First-principles data

HSE06 predicts that the (110) zircon-type GdCrO4 surface (7.6 Å thick film) has a total magnetic moment per atom of 1.33 Bohr magnetons per atom.
PBEsol predicts that the (110) surface of K2NaCrH6 (space group Fm-3m) (11.4 Å film) has a total magnetic moment per atom of 0.30 Bohr magnetons per atom.
HISS predicts that Eu4Zn7CuGa8 (space group I-42m) (remark: not the ground state) has a total magnetic moment per atom of 1.41 Bohr magnetons per atom.
LDA+U gives KLi2NiO2 (space group I4/mmm) a total magnetic moment per atom of 0.17 Bohr magnetons per atom.
r2SCAN gives the (100) surface of EuCuGa3 (space group I4mm) (6.3 Å film) (remark: not the ground state) a total magnetic moment per atom of 1.38 Bohr magnetons per atom.
LDA gives the (11-20) trigonal Ir2CoAl surface (space group P3m1, #156) (5.4 Å thick film) a total magnetic moment per atom of 0.36 Bohr magnetons per atom.
WC gives a (100) film of Pt3Ni (about 8 Å thick, with Co for the outermost Ni) a total magnetic moment per atom of 0.50 Bohr magnetons per atom.
HSE12s gives the (100) tetragonal VFePtPd surface (space group I-4m2, #119) (3.8 Å thick film) a total magnetic moment per atom of 1.71 Bohr magnetons per atom.
HSE12s predicts that the (100) monoclinic Zr3Cr2N5 surface (space group C2/m, #12) (13.1 Å thick film) has a total magnetic moment per atom of 0.59 Bohr magnetons per atom.
PBEsol gives the (11-20) surface of RbAmO2F2 (space group R-3m) (4.2 Å film) a total magnetic moment per atom of 0.67 Bohr magnetons per atom.
r²SCAN+rVV10 predicts that the (010) triclinic V2Ti2O7 surface (space group P-1, #2) (10.0 Å thick film) has a total magnetic moment per atom of 0.36 Bohr magnetons per atom.
r2SCAN gives tetragonal Gd2CuO4 (space group I4/mmm, #139) a total magnetic moment per atom of 2.00 Bohr magnetons per atom.